Simulation summary

- InYSe₂ in No. 160: EV93 electron effective mass 0.48 mₑ